Computed values

C1 N2 O2 V2 (space group P-3m1, No. 164) by HSE06 → computed Eg 2.83 eV
Gd3 Li1 S7 Si1 (space group P63, No. 173) by HSE06 → computed Eg 2.92 eV
Er1 P1 S1 (space group Pnma, No. 62) by HSE06 (remark: 4f levels left out) → computed Eg 0.68 eV
Li3PaTi2Te6 (space group C2/m) by HSE06 → computed Eg 0.92 eV
Ca2 O4 Ru1 (space group I4/mmm, No. 139) by HSE06 → computed Eg 0.00 eV
B2 Cu1 O6 Sr2 (space group P21/c, No. 14) by HSE06 → computed Eg 3.76 eV
C16H22ORu (space group P-1) by HSE06 → computed Eg 4.51 eV
Ca2 Ga1 Rh3 Si4 (space group P-4m2, No. 115) by HSE06 → computed Eg 0.00 eV
Sc4Rh2PdAg (space group R-3m) by r2SCAN → computed Eg 0.00 eV
Br5 H1 Np1 (space group C2/c, No. 15) by HSE06 → computed Eg 2.52 eV
Ag1 Cl2 O6 S2 (space group P-1, No. 2) by HSE06 → computed Eg 2.12 eV
Rb3Li2PbCl9 (space group P-3m1) by HSE06 → computed Eg 1.48 eV
ordered Ta0.8Nb0.2W (space group P4/mmm, No. 123) by r2SCAN → computed Eg 0.00 eV
WRh6Pt (space group C2/m) by HSE06 → computed Eg 0.00 eV
C15H16N2O4S (space group P-1) by HSE06 → computed Eg 4.22 eV
F3 O1 V1 (space group P21/c, No. 14) by HSE06 → computed Eg 4.47 eV
Np3 S8 Ti1 Tl3 (space group R-3m, No. 166) by HSE06 → computed Eg 0.22 eV
Rb2Na2PuSe4 (space group C2/m) by HSE06 → computed Eg 1.44 eV
NiV2O6 (space group C2/c) by HSE06 → computed Eg 3.92 eV
I4 K2 O2 U1 (space group C2/m, No. 12) by HSE06 → computed Eg 2.57 eV
Nb1 O12 P2 S1 Sc1 (space group Cc, No. 9) by r2SCAN → computed Eg 3.07 eV
CuSnGeTe3 (space group P21/m) by HSE06 → computed Eg 0.00 eV
Ba2CaCo2O6 (space group R-3m) by HSE06 → computed Eg 3.54 eV
Hf4MnCo3 (space group Pmmm) by r2SCAN → computed Eg 0.00 eV
Rb2GaPu3O12 (space group C2/m) by HSE06 → computed Eg 2.47 eV
Ag1 Cu3 F12 Li4 (space group Im-3, No. 204) by HSE06 → computed Eg 0.00 eV
O9 Rh2 Sr4 Zr1 (space group P321, No. 150) by HSE06 → computed Eg 3.87 eV
ordered KI0.25Cl0.75 (space group Cmmm, No. 65) by HSE06 → computed Eg 5.23 eV
Fe2Ni3Pd2 (space group C2/m) by HSE06 → computed Eg 0.00 eV
F1 Ho1 O4 S1 (space group Pnma, No. 62) by HSE06 (remark: 4f levels left out) → computed Eg 8.24 eV
C3 Nb2 Ta2 (space group C2/m, No. 12) by r2SCAN → computed Eg 0.00 eV
CsCaH2F (space group P4/mmm) by HSE06 → computed Eg 4.20 eV